r2SCAN+rVV10 predicts that the band of the skeletal bend at N bonded to two C and Hf (mixed with the Hf-N stretch of N bonded to two C and Hf; bend of OH bonded to Hf and Zr; one mode per cell) at the reacting site after the step Zr-O-H* + Hf(NMe2)4 → Zr-O-Hf(NMe2)3* + HNMe2 (earlier: ZrCl4 binds at O-H and loses Cl as HCl, then H2O replaces the grafted group's Cl with OH, releasing HCl (three times)) on α-cristobalite SiO2(101) slab bearing 4.9 single silanols (≡Si-OH) per square nanometer of surface (1.6 nm² cell) (remark: such values missed their lab check in r2SCAN+rVV10; the product may have lower forms) has an ω_harm of 489 cm-1 and a harmonic band position after H → D exchange of 428 cm-1.